Relaxed structures from a DFT study of Co(CH2CHCH2)(CO)3 adsorbed on Co/Si-terminated CoSi(100) precovered with 2.6 N(CH3)2 per nm²

They can include metastable forms and reference structures, such as a clean host or a free molecule. Learned potentials proposed many of the starting structures, and made any amorphous part.

A slab (C14Co65H29N4O3Si64), relaxed in rev-vdW-DF2 with the first 64 atoms held:
179
Lattice="12.4992 0 0 0 12.4992 0 0 0 27.5" pbc="T T F"
Co 0 2.219 6
Co 6.25 2.219 6
Co 3.125 5.344 6
Co 9.374 5.344 6
Co 0 8.469 6
Co 6.25 8.469 6
Co 3.125 11.594 6
Co 9.374 11.594 6
Si 0.983 0 6.055
Si 7.232 0 6.055
Si 4.107 3.125 6.055
Si 10.357 3.125 6.055
Si 0.983 6.25 6.055
Si 7.232 6.25 6.055
Si 4.107 9.374 6.055
Si 10.357 9.374 6.055
Si 4.687 0.58 6.874
Si 10.937 0.58 6.874
Co 2.468 1.562 6.929
Co 8.718 1.562 6.929
Si 1.562 3.704 6.874
Si 7.812 3.704 6.874
Co 5.593 4.687 6.929
Co 11.842 4.687 6.929
Si 4.687 6.829 6.874
Si 10.937 6.829 6.874
Co 2.468 7.812 6.929
Co 8.718 7.812 6.929
Si 1.562 9.954 6.874
Si 7.812 9.954 6.874
Co 5.593 10.937 6.929
Co 11.842 10.937 6.929
Co 4.687 2.468 8.21
Co 10.937 2.468 8.21
Co 1.562 5.593 8.21
Co 7.812 5.593 8.21
Co 4.687 8.718 8.21
Co 10.937 8.718 8.21
Co 1.562 11.842 8.21
Co 7.812 11.842 8.21
Si 0.58 1.562 8.264
Si 6.829 1.562 8.264
Si 3.704 4.687 8.264
Si 9.954 4.687 8.264
Si 0.58 7.812 8.264
Si 6.829 7.812 8.264
Si 3.704 10.937 8.264
Si 9.954 10.937 8.264
Co 5.344 0 9.138
Co 11.594 0 9.138
Si 3.125 0.983 9.084
Si 9.374 0.983 9.084
Co 2.219 3.125 9.138
Co 8.469 3.125 9.138
Si 0 4.107 9.084
Si 6.25 4.107 9.084
Co 5.344 6.25 9.138
Co 11.594 6.25 9.138
Si 3.125 7.232 9.084
Si 9.374 7.232 9.084
Co 2.219 9.374 9.138
Co 8.469 9.374 9.138
Si 0 10.357 9.084
Si 6.25 10.357 9.084
Co 0.007 2.214 10.419
Co 6.268 2.205 10.418
Co 3.14 5.344 10.41
Co 9.382 5.36 10.421
Co 0.011 8.465 10.422
Co 6.261 8.479 10.427
Co 3.138 11.587 10.435
Co 9.389 11.596 10.418
Si 4.109 3.112 10.496
Si 10.359 3.126 10.477
Si 0.984 6.241 10.477
Si 7.228 6.255 10.48
Si 4.107 9.376 10.493
Si 10.366 9.383 10.501
Si 0.986 12.484 10.482
Si 7.239 12.497 10.485
Si 4.702 0.556 11.312
Si 10.927 0.566 11.305
Co 2.498 1.531 11.325
Co 8.731 1.552 11.328
Si 1.58 3.688 11.286
Si 7.801 3.674 11.325
Co 5.591 4.644 11.312
Co 11.853 4.658 11.335
Si 4.685 6.812 11.297
Si 10.957 6.827 11.309
Co 2.484 7.795 11.312
Si 1.552 9.927 11.345
Si 7.835 9.956 11.296
Co 11.851 10.915 11.317
Co 8.717 7.84 11.351
Co 5.594 10.925 11.369
Co 4.74 2.441 12.611
Co 10.964 2.505 12.603
Co 1.579 5.579 12.572
Co 7.817 5.588 12.568
Co 4.724 8.73 12.617
Co 10.99 8.77 12.638
Co 7.845 11.814 12.594
Co 1.585 11.857 12.597
Si 0.571 1.561 12.721
Si 9.934 4.653 12.73
Si 6.854 1.512 12.79
Si 0.583 7.748 12.76
Si 6.851 7.748 12.81
Si 3.674 10.882 12.819
Si 3.706 4.655 12.855
Si 9.978 10.916 12.909
Co 2.191 3.071 13.433
Co 5.32 6.182 13.394
Si 9.468 7.135 13.428
Co 11.574 12.48 13.414
Si 9.46 0.946 13.495
Co 8.456 3.045 13.52
Co 11.538 6.188 13.477
Si 3.203 7.148 13.471
Co 2.192 9.219 13.521
Si 6.338 10.237 13.481
Co 5.324 12.405 13.548
Si 3.157 0.931 13.561
Si 0.107 4.024 13.558
Si 6.287 4.052 13.563
Si 0.065 10.377 13.604
Co 8.489 9.249 13.652
N 2.545 1.847 15.077
N 7.26 3.623 15.106
N 12.022 4.859 15.092
N 1.012 9.736 15.091
C 5.894 11.333 15.151
H 0.654 0.897 15.314
H 10.146 3.892 15.284
H 7.979 5.614 15.34
H 12.312 8.001 15.34
H 6.487 1.679 15.446
H 4.436 2.722 15.359
H 1.421 5.755 15.43
C 8.891 8.887 15.365
H 2.14 11.502 15.364
O 5.267 12.271 15.624
Co 7.069 9.977 15.771
C 1.393 1.465 15.902
C 10.931 4.333 15.916
C 0.402 8.706 15.944
C 3.556 2.458 15.954
C 6.922 2.512 16.007
C 7.607 4.784 15.953
C 0.581 5.338 16
C 1.723 10.685 15.961
H 9.384 11.515 16.008
C 6.177 8.492 16.081
O 9.576 8.446 16.226
H 0.9 2.37 16.296
H 7.83 12.465 16.274
H 3.152 3.38 16.408
O 5.557 7.56 16.379
C 8.365 11.524 16.402
H 7.839 2.166 16.513
H 6.713 5.122 16.506
H 10.503 5.151 16.519
H 1.195 8.157 16.478
H 2.55 10.163 16.475
H 11.301 3.543 16.599
H 0.952 4.509 16.633
H 8.378 4.495 16.682
H 0.167 6.11 16.665
H 12.225 9.174 16.681
H 1.036 11.095 16.724
H 1.719 0.849 16.758
H 3.848 1.758 16.758
H 6.205 2.84 16.781
C 8.016 10.631 17.442
H 5.964 11.331 17.708
H 8.746 9.918 17.826
C 6.652 10.487 17.773
H 6.359 9.696 18.465

A slab (C14Co65H29N4O3Si64, net moment 0.5 μB), relaxed in rev-vdW-DF2 with the first 64 atoms held:
179
Lattice="12.4992 0 0 0 12.4992 0 0 0 27.5" pbc="T T F"
Co 0 2.219 6
Co 6.25 2.219 6
Co 3.125 5.344 6
Co 9.374 5.344 6
Co 0 8.469 6
Co 6.25 8.469 6
Co 3.125 11.594 6
Co 9.374 11.594 6
Si 0.983 0 6.055
Si 7.232 0 6.055
Si 4.107 3.125 6.055
Si 10.357 3.125 6.055
Si 0.983 6.25 6.055
Si 7.232 6.25 6.055
Si 4.107 9.374 6.055
Si 10.357 9.374 6.055
Si 4.687 0.58 6.874
Si 10.937 0.58 6.874
Co 2.468 1.562 6.929
Co 8.718 1.562 6.929
Si 1.562 3.704 6.874
Si 7.812 3.704 6.874
Co 5.593 4.687 6.929
Co 11.842 4.687 6.929
Si 4.687 6.829 6.874
Si 10.937 6.829 6.874
Co 2.468 7.812 6.929
Co 8.718 7.812 6.929
Si 1.562 9.954 6.874
Si 7.812 9.954 6.874
Co 5.593 10.937 6.929
Co 11.842 10.937 6.929
Co 4.687 2.468 8.21
Co 10.937 2.468 8.21
Co 1.562 5.593 8.21
Co 7.812 5.593 8.21
Co 4.687 8.718 8.21
Co 10.937 8.718 8.21
Co 1.562 11.842 8.21
Co 7.812 11.842 8.21
Si 0.58 1.562 8.264
Si 6.829 1.562 8.264
Si 3.704 4.687 8.264
Si 9.954 4.687 8.264
Si 0.58 7.812 8.264
Si 6.829 7.812 8.264
Si 3.704 10.937 8.264
Si 9.954 10.937 8.264
Co 5.344 0 9.138
Co 11.594 0 9.138
Si 3.125 0.983 9.084
Si 9.374 0.983 9.084
Co 2.219 3.125 9.138
Co 8.469 3.125 9.138
Si 0 4.107 9.084
Si 6.25 4.107 9.084
Co 5.344 6.25 9.138
Co 11.594 6.25 9.138
Si 3.125 7.232 9.084
Si 9.374 7.232 9.084
Co 2.219 9.374 9.138
Co 8.469 9.374 9.138
Si 0 10.357 9.084
Si 6.25 10.357 9.084
Co 0.019 2.197 10.439
Co 6.261 2.215 10.421
Co 9.382 5.338 10.406
Co 3.138 5.358 10.414
Co 0.019 8.488 10.425
Co 6.262 8.476 10.416
Co 9.398 11.585 10.43
Si 4.11 3.117 10.479
Si 10.368 3.124 10.468
Si 7.23 6.242 10.474
Si 0.981 6.267 10.488
Si 4.112 9.382 10.506
Si 10.357 9.382 10.47
Co 3.113 11.576 10.451
Si 0.985 12.477 10.532
Si 7.231 12.489 10.469
Si 4.711 0.558 11.322
Si 10.946 0.577 11.333
Co 8.725 1.533 11.273
Si 1.565 3.696 11.264
Si 7.811 3.68 11.285
Co 5.61 4.662 11.326
Co 11.861 4.666 11.329
Si 4.71 6.828 11.305
Si 10.943 6.791 11.3
Co 8.725 7.79 11.306
Si 7.819 9.924 11.321
Si 1.58 9.967 11.345
Co 5.59 10.941 11.34
Co 2.488 1.477 11.381
Co 2.469 7.836 11.362
Co 11.871 10.96 11.356
Co 4.753 2.496 12.589
Co 10.954 2.514 12.58
Co 1.582 5.616 12.587
Co 7.82 5.575 12.577
Co 4.766 8.749 12.635
Co 10.91 8.672 12.559
Co 7.824 11.838 12.566
Si 3.713 4.694 12.719
Si 9.939 4.685 12.735
Si 6.855 1.54 12.83
Si 0.564 1.592 12.8
Si 0.575 7.749 12.831
Si 6.853 7.752 12.755
Si 9.94 10.921 12.823
Si 3.776 10.891 12.871
Co 1.593 11.805 12.923
Co 2.214 3.131 13.322
Si 9.399 0.959 13.409
Co 8.464 3.071 13.389
Si 3.237 7.144 13.444
Si 12.346 10.159 13.404
Si 3.309 1.069 13.538
Co 5.314 6.199 13.478
Co 11.521 6.2 13.522
Si 9.419 7.143 13.497
Co 8.478 9.241 13.49
Co 11.516 0.013 13.617
Si 0.103 4.035 13.552
Si 6.336 4.011 13.572
Co 2.256 9.236 13.637
Si 6.355 10.286 13.59
Co 5.387 12.383 13.606
C 1.859 12.212 14.718
N 5.726 4.885 15.094
N 11.983 4.884 15.076
N 7.346 9.75 15.091
O 2.587 0.662 15.179
Co 0.68 10.952 15.232
H 10.103 3.908 15.278
H 3.787 4.015 15.255
C 2.586 8.964 15.344
H 8.234 11.662 15.334
H 1.398 5.748 15.39
H 6.292 7.934 15.372
C 11.559 0.859 15.514
H 12.354 1.62 15.533
H 7.668 5.649 15.483
N 5.376 12.455 15.453
H 6.161 1.91 15.565
H 10.587 1.319 15.732
H 4.646 10.507 15.799
C 10.874 4.387 15.904
C 4.55 4.495 15.889
C 8.055 10.747 15.914
C 6.796 5.273 16.033
C 0.535 5.409 15.976
C 6.887 8.652 15.956
C 12.441 9.524 15.963
C 5.686 1.15 16.2
H 9.024 10.328 16.238
C 4.79 11.457 16.323
C 11.843 12.19 16.321
H 4.109 5.391 16.356
H 7.758 8.131 16.387
O 2.923 8.676 16.425
H 10.417 5.228 16.451
O 11.942 8.645 16.533
H 11.242 3.643 16.634
H 7.103 4.401 16.642
H 0.14 6.256 16.556
H 10.974 11.575 16.579
H 4.769 1.58 16.655
H 4.837 3.785 16.684
H 0.863 4.616 16.676
H 6.429 6.056 16.715
H 3.804 11.787 16.704
H 6.259 9.041 16.776
H 7.466 10.996 16.812
H 6.378 0.911 17.035
C 0.564 11.937 17.014
H 1.295 0.242 17.108
H 5.427 11.288 17.214
H 0.552 11.231 17.847

A slab (C14Co65H29N4O3Si64), relaxed in rev-vdW-DF2 with the first 64 atoms held:
179
Lattice="12.4992 0 0 0 12.4992 0 0 0 27.5" pbc="T T F"
Co 0 2.219 6
Co 6.25 2.219 6
Co 3.125 5.344 6
Co 9.374 5.344 6
Co 0 8.469 6
Co 6.25 8.469 6
Co 3.125 11.594 6
Co 9.374 11.594 6
Si 0.983 0 6.055
Si 7.232 0 6.055
Si 4.107 3.125 6.055
Si 10.357 3.125 6.055
Si 0.983 6.25 6.055
Si 7.232 6.25 6.055
Si 4.107 9.374 6.055
Si 10.357 9.374 6.055
Si 4.687 0.58 6.874
Si 10.937 0.58 6.874
Co 2.468 1.562 6.929
Co 8.718 1.562 6.929
Si 1.562 3.704 6.874
Si 7.812 3.704 6.874
Co 5.593 4.687 6.929
Co 11.842 4.687 6.929
Si 4.687 6.829 6.874
Si 10.937 6.829 6.874
Co 2.468 7.812 6.929
Co 8.718 7.812 6.929
Si 1.562 9.954 6.874
Si 7.812 9.954 6.874
Co 5.593 10.937 6.929
Co 11.842 10.937 6.929
Co 4.687 2.468 8.21
Co 10.937 2.468 8.21
Co 1.562 5.593 8.21
Co 7.812 5.593 8.21
Co 4.687 8.718 8.21
Co 10.937 8.718 8.21
Co 1.562 11.842 8.21
Co 7.812 11.842 8.21
Si 0.58 1.562 8.264
Si 6.829 1.562 8.264
Si 3.704 4.687 8.264
Si 9.954 4.687 8.264
Si 0.58 7.812 8.264
Si 6.829 7.812 8.264
Si 3.704 10.937 8.264
Si 9.954 10.937 8.264
Co 5.344 0 9.138
Co 11.594 0 9.138
Si 3.125 0.983 9.084
Si 9.374 0.983 9.084
Co 2.219 3.125 9.138
Co 8.469 3.125 9.138
Si 0 4.107 9.084
Si 6.25 4.107 9.084
Co 5.344 6.25 9.138
Co 11.594 6.25 9.138
Si 3.125 7.232 9.084
Si 9.374 7.232 9.084
Co 2.219 9.374 9.138
Co 8.469 9.374 9.138
Si 0 10.357 9.084
Si 6.25 10.357 9.084
Co 0.005 2.216 10.424
Co 6.268 2.206 10.416
Co 3.136 5.34 10.416
Co 9.385 5.359 10.423
Co 0.01 8.469 10.431
Co 6.267 8.48 10.418
Co 3.142 11.592 10.427
Co 9.391 11.595 10.418
Si 7.242 0 10.484
Si 4.107 3.11 10.497
Si 10.361 3.129 10.48
Si 0.98 6.243 10.489
Si 7.231 6.252 10.476
Si 4.11 9.379 10.487
Si 10.365 9.384 10.497
Si 0.984 12.482 10.491
Si 4.706 0.562 11.304
Si 10.925 0.573 11.3
Co 2.499 1.527 11.335
Co 8.732 1.557 11.325
Si 1.579 3.686 11.301
Si 7.802 3.675 11.326
Co 5.594 4.639 11.31
Co 11.856 4.664 11.343
Si 4.697 6.806 11.283
Si 10.961 6.825 11.306
Co 2.482 7.786 11.316
Co 8.704 7.837 11.345
Si 1.559 9.934 11.321
Si 7.836 9.954 11.295
Co 11.855 10.905 11.338
Co 5.597 10.932 11.357
Co 4.742 2.437 12.613
Co 10.964 2.526 12.617
Co 1.58 5.588 12.587
Co 7.819 5.589 12.567
Co 4.755 8.723 12.59
Co 10.955 8.743 12.615
Co 1.588 11.844 12.601
Co 7.847 11.812 12.592
Si 0.566 1.557 12.719
Si 9.934 4.657 12.739
Si 6.862 1.513 12.798
Si 3.704 4.635 12.848
Si 6.856 7.742 12.817
Si 0.57 7.798 12.83
Si 3.695 10.914 12.816
Si 9.975 10.894 12.888
Co 5.324 6.174 13.379
Si 3.232 7.144 13.42
Si 9.465 7.136 13.423
Co 2.263 9.261 13.411
Co 11.557 12.48 13.375
Si 9.458 0.953 13.484
Co 8.453 3.049 13.525
Co 2.176 3.057 13.458
Co 11.537 6.206 13.487
Si 6.333 10.253 13.472
Co 5.339 12.412 13.55
Si 3.176 0.914 13.555
Si 0.11 4.038 13.585
Si 6.285 4.048 13.557
Si 0.105 10.35 13.644
Co 8.463 9.228 13.68
N 2.531 1.748 15.078
N 7.244 3.632 15.105
N 12.013 4.923 15.09
H 0.727 0.631 15.234
H 2.312 9.871 15.21
C 5.816 11.341 15.165
H 10.165 3.914 15.324
H 7.986 5.615 15.329
H 6.437 1.703 15.448
H 4.331 2.788 15.411
H 1.42 5.814 15.371
C 8.624 8.671 15.395
N 0.204 10.171 15.4
O 5.189 12.266 15.656
Co 6.994 9.972 15.753
H 9.201 11.691 15.82
C 1.44 1.173 15.874
C 10.936 4.402 15.938
C 7.595 4.798 15.944
C 1.448 9.639 15.908
H 10.686 10.408 15.852
C 3.48 2.41 15.987
C 6.881 2.532 16.009
C 0.546 5.512 15.963
H 1.414 8.548 16.089
C 5.978 8.578 16.079
O 9.11 7.997 16.247
C 8.235 11.591 16.313
H 7.622 12.49 16.295
H 0.902 1.975 16.41
O 5.29 7.706 16.407
C 11.617 10.112 16.35
H 7.788 2.176 16.527
H 2.983 3.263 16.482
H 6.698 5.154 16.483
H 10.484 5.231 16.506
H 0.131 6.396 16.476
H 1.845 0.458 16.615
H 11.333 3.652 16.65
H 8.353 4.507 16.686
H 0.866 4.78 16.729
H 11.472 9.088 16.747
H 3.838 1.706 16.759
H 6.16 2.876 16.773
H 1.745 10.136 16.854
H 11.794 10.793 17.207
C 8.063 10.642 17.347
H 8.876 9.976 17.641
C 6.753 10.397 17.807
H 6.007 11.193 17.822
H 6.58 9.573 18.501

A slab (C14Co65H29N4O3Si64, net moment 0.5 μB), relaxed in rev-vdW-DF2 with the first 64 atoms held:
179
Lattice="12.4992 0 0 0 12.4992 0 0 0 27.5" pbc="T T F"
Co 0 2.219 6
Co 6.25 2.219 6
Co 3.125 5.344 6
Co 9.374 5.344 6
Co 0 8.469 6
Co 6.25 8.469 6
Co 3.125 11.594 6
Co 9.374 11.594 6
Si 0.983 0 6.055
Si 7.232 0 6.055
Si 4.107 3.125 6.055
Si 10.357 3.125 6.055
Si 0.983 6.25 6.055
Si 7.232 6.25 6.055
Si 4.107 9.374 6.055
Si 10.357 9.374 6.055
Si 4.687 0.58 6.874
Si 10.937 0.58 6.874
Co 2.468 1.562 6.929
Co 8.718 1.562 6.929
Si 1.562 3.704 6.874
Si 7.812 3.704 6.874
Co 5.593 4.687 6.929
Co 11.842 4.687 6.929
Si 4.687 6.829 6.874
Si 10.937 6.829 6.874
Co 2.468 7.812 6.929
Co 8.718 7.812 6.929
Si 1.562 9.954 6.874
Si 7.812 9.954 6.874
Co 5.593 10.937 6.929
Co 11.842 10.937 6.929
Co 4.687 2.468 8.21
Co 10.937 2.468 8.21
Co 1.562 5.593 8.21
Co 7.812 5.593 8.21
Co 4.687 8.718 8.21
Co 10.937 8.718 8.21
Co 1.562 11.842 8.21
Co 7.812 11.842 8.21
Si 0.58 1.562 8.264
Si 6.829 1.562 8.264
Si 3.704 4.687 8.264
Si 9.954 4.687 8.264
Si 0.58 7.812 8.264
Si 6.829 7.812 8.264
Si 3.704 10.937 8.264
Si 9.954 10.937 8.264
Co 5.344 0 9.138
Co 11.594 0 9.138
Si 3.125 0.983 9.084
Si 9.374 0.983 9.084
Co 2.219 3.125 9.138
Co 8.469 3.125 9.138
Si 0 4.107 9.084
Si 6.25 4.107 9.084
Co 5.344 6.25 9.138
Co 11.594 6.25 9.138
Si 3.125 7.232 9.084
Si 9.374 7.232 9.084
Co 2.219 9.374 9.138
Co 8.469 9.374 9.138
Si 0 10.357 9.084
Si 6.25 10.357 9.084
Co 0.019 2.197 10.438
Co 6.261 2.215 10.421
Co 9.382 5.338 10.406
Co 3.138 5.358 10.414
Co 0.019 8.488 10.425
Co 6.262 8.476 10.416
Co 9.398 11.585 10.43
Si 4.11 3.116 10.479
Si 10.367 3.124 10.468
Si 7.23 6.242 10.474
Si 0.981 6.267 10.488
Si 4.112 9.382 10.506
Si 10.357 9.382 10.47
Co 3.113 11.576 10.451
Si 0.985 12.477 10.531
Si 7.231 12.489 10.469
Si 4.711 0.558 11.323
Si 10.946 0.577 11.333
Co 8.724 1.533 11.273
Si 1.565 3.697 11.264
Si 7.811 3.68 11.285
Co 5.61 4.662 11.327
Co 11.861 4.666 11.329
Si 4.71 6.827 11.305
Si 10.943 6.791 11.299
Co 8.725 7.79 11.306
Si 7.819 9.924 11.321
Si 1.58 9.967 11.345
Co 5.59 10.94 11.339
Co 2.488 1.477 11.381
Co 2.469 7.836 11.362
Co 11.87 10.96 11.356
Co 4.752 2.495 12.589
Co 10.953 2.515 12.58
Co 1.581 5.617 12.587
Co 7.82 5.574 12.577
Co 4.766 8.748 12.635
Co 10.91 8.672 12.558
Co 7.824 11.838 12.567
Si 3.713 4.694 12.719
Si 9.939 4.685 12.735
Si 6.854 1.539 12.832
Si 0.563 1.593 12.799
Si 0.575 7.749 12.831
Si 6.853 7.751 12.755
Si 9.94 10.922 12.823
Si 3.774 10.889 12.869
Co 1.593 11.805 12.923
Co 2.213 3.131 13.322
Si 9.399 0.959 13.408
Co 8.464 3.071 13.389
Si 3.237 7.143 13.444
Si 12.346 10.159 13.404
Si 3.307 1.068 13.538
Co 5.314 6.198 13.479
Co 11.521 6.2 13.521
Si 9.419 7.144 13.497
Co 8.479 9.242 13.489
Co 11.515 0.015 13.616
Si 0.102 4.036 13.552
Si 6.336 4.011 13.571
Co 2.254 9.235 13.637
Si 6.356 10.284 13.59
Co 5.385 12.38 13.607
C 1.857 12.213 14.718
N 5.727 4.882 15.094
N 11.983 4.887 15.076
N 7.348 9.75 15.091
O 2.584 0.663 15.178
Co 0.675 10.955 15.232
H 10.1 3.916 15.28
H 3.789 4.01 15.256
C 2.58 8.959 15.344
H 8.228 11.666 15.333
H 1.4 5.746 15.389
H 6.301 7.931 15.373
C 11.561 0.868 15.511
H 12.36 1.624 15.53
H 7.669 5.648 15.483
N 5.363 12.441 15.453
H 6.125 1.904 15.577
H 10.59 1.332 15.727
H 4.654 10.483 15.788
C 10.873 4.394 15.905
C 4.553 4.489 15.889
C 8.053 10.751 15.913
C 6.797 5.271 16.033
C 0.535 5.412 15.975
C 6.896 8.65 15.956
C 12.434 9.529 15.964
C 5.653 1.139 16.206
H 9.022 10.337 16.24
C 4.78 11.434 16.315
C 11.839 12.197 16.318
H 4.111 5.384 16.36
H 7.769 8.131 16.384
O 2.912 8.667 16.426
H 10.418 5.237 16.451
O 11.934 8.651 16.535
H 11.238 3.65 16.636
H 7.106 4.398 16.64
H 0.143 6.263 16.551
H 10.968 11.585 16.575
H 4.727 1.558 16.653
H 4.841 3.778 16.683
H 0.86 4.622 16.679
H 6.43 6.052 16.716
H 3.785 11.751 16.685
H 6.268 9.035 16.779
H 7.461 10.999 16.811
H 6.34 0.905 17.047
C 0.558 11.94 17.014
H 1.291 0.243 17.11
H 5.409 11.272 17.212
H 0.541 11.235 17.847

A slab (C14Co65H29N4O3Si64), relaxed in rev-vdW-DF2 with the first 64 atoms held:
179
Lattice="12.4992 0 0 0 12.4992 0 0 0 27.5" pbc="T T F"
Co 0 2.219 6
Co 6.25 2.219 6
Co 3.125 5.344 6
Co 9.374 5.344 6
Co 0 8.469 6
Co 6.25 8.469 6
Co 3.125 11.594 6
Co 9.374 11.594 6
Si 0.983 0 6.055
Si 7.232 0 6.055
Si 4.107 3.125 6.055
Si 10.357 3.125 6.055
Si 0.983 6.25 6.055
Si 7.232 6.25 6.055
Si 4.107 9.374 6.055
Si 10.357 9.374 6.055
Si 4.687 0.58 6.874
Si 10.937 0.58 6.874
Co 2.468 1.562 6.929
Co 8.718 1.562 6.929
Si 1.562 3.704 6.874
Si 7.812 3.704 6.874
Co 5.593 4.687 6.929
Co 11.842 4.687 6.929
Si 4.687 6.829 6.874
Si 10.937 6.829 6.874
Co 2.468 7.812 6.929
Co 8.718 7.812 6.929
Si 1.562 9.954 6.874
Si 7.812 9.954 6.874
Co 5.593 10.937 6.929
Co 11.842 10.937 6.929
Co 4.687 2.468 8.21
Co 10.937 2.468 8.21
Co 1.562 5.593 8.21
Co 7.812 5.593 8.21
Co 4.687 8.718 8.21
Co 10.937 8.718 8.21
Co 1.562 11.842 8.21
Co 7.812 11.842 8.21
Si 0.58 1.562 8.264
Si 6.829 1.562 8.264
Si 3.704 4.687 8.264
Si 9.954 4.687 8.264
Si 0.58 7.812 8.264
Si 6.829 7.812 8.264
Si 3.704 10.937 8.264
Si 9.954 10.937 8.264
Co 5.344 0 9.138
Co 11.594 0 9.138
Si 3.125 0.983 9.084
Si 9.374 0.983 9.084
Co 2.219 3.125 9.138
Co 8.469 3.125 9.138
Si 0 4.107 9.084
Si 6.25 4.107 9.084
Co 5.344 6.25 9.138
Co 11.594 6.25 9.138
Si 3.125 7.232 9.084
Si 9.374 7.232 9.084
Co 2.219 9.374 9.138
Co 8.469 9.374 9.138
Si 0 10.357 9.084
Si 6.25 10.357 9.084
Co 0.015 2.215 10.418
Co 6.256 2.217 10.426
Co 3.132 5.342 10.426
Co 9.389 5.341 10.417
Co 0.007 8.467 10.426
Co 6.263 8.465 10.418
Co 3.139 11.589 10.419
Co 9.379 11.591 10.426
Si 4.111 3.121 10.49
Si 10.356 3.116 10.488
Si 0.987 6.246 10.49
Si 7.231 6.241 10.49
Si 4.106 9.365 10.491
Si 10.36 9.371 10.489
Si 0.981 12.489 10.491
Si 7.235 12.495 10.492
Si 4.681 0.572 11.302
Si 10.959 0.557 11.307
Co 2.481 1.535 11.309
Co 8.742 1.53 11.345
Si 1.556 3.696 11.302
Si 7.834 3.683 11.308
Co 5.618 4.655 11.346
Co 11.855 4.661 11.306
Si 4.71 6.806 11.309
Si 10.93 6.822 11.301
Co 2.493 7.78 11.347
Co 8.73 7.785 11.308
Si 1.586 9.931 11.311
Si 7.804 9.947 11.303
Co 5.605 10.909 11.31
Co 11.868 10.904 11.345
Co 4.729 2.51 12.623
Co 10.969 2.464 12.588
Co 1.603 5.634 12.62
Co 7.843 5.588 12.591
Co 4.717 8.71 12.594
Co 10.977 8.76 12.62
Co 1.592 11.835 12.595
Co 7.852 11.887 12.625
Si 6.825 1.559 12.739
Si 3.699 4.682 12.738
Si 0.574 7.807 12.736
Si 9.947 10.932 12.732
Si 0.588 1.521 12.832
Si 9.964 4.649 12.832
Si 6.839 7.771 12.835
Si 3.713 10.892 12.837
Co 2.194 3.072 13.402
Co 11.569 6.198 13.401
Co 8.444 9.323 13.402
Co 5.319 12.447 13.403
Si 3.214 0.939 13.452
Co 8.446 3.073 13.476
Si 0.087 4.067 13.453
Co 5.317 6.194 13.482
Si 9.463 7.191 13.456
Co 2.188 9.317 13.487
Si 6.338 10.315 13.459
Co 11.564 12.444 13.477
Si 9.493 0.922 13.608
Si 6.368 4.044 13.612
Si 3.24 7.165 13.61
Si 0.111 10.291 13.61
N 8.857 1.818 15.102
N 5.713 4.927 15.106
N 2.584 8.038 15.107
N 11.943 11.176 15.101
H 6.98 0.849 15.28
H 3.834 3.945 15.283
H 0.709 7.05 15.287
H 10.069 10.188 15.279
H 10.776 2.664 15.426
H 7.626 5.782 15.439
H 4.484 8.925 15.44
H 1.347 12.048 15.435
C 7.743 1.325 15.916
C 4.604 4.41 15.917
C 1.479 7.516 15.921
C 10.834 10.66 15.914
C 9.879 2.395 15.997
C 6.73 5.504 16.008
C 3.599 8.614 16.01
C 0.453 11.757 16.003
H 3.945 12.1 16.443
H 0.043 0.151 16.503
H 7.28 2.162 16.465
H 9.48 3.301 16.483
H 4.141 5.232 16.491
H 6.324 6.407 16.496
H 1.015 8.338 16.495
H 3.179 9.493 16.526
H 10.367 11.486 16.479
H 4.969 3.646 16.628
H 1.847 6.751 16.631
H 11.2 9.901 16.631
H 8.101 0.577 16.651
H 10.157 1.667 16.784
H 7.008 4.775 16.792
H 3.903 7.872 16.774
H 0.738 11.016 16.776
H 5.708 12.288 16.924
O 2.007 2.374 17.039
C 4.68 12.132 17.251
C 2.729 1.745 17.681
H 2.277 11.408 18.199
C 4.431 11.463 18.477
Co 3.897 0.887 18.748
C 5.394 1.808 18.89
C 3.091 11.442 18.923
O 6.365 2.427 18.991
H 5.249 11.138 19.122
H 2.856 11.055 19.915
C 3.325 1.231 20.374
O 2.93 1.448 21.437
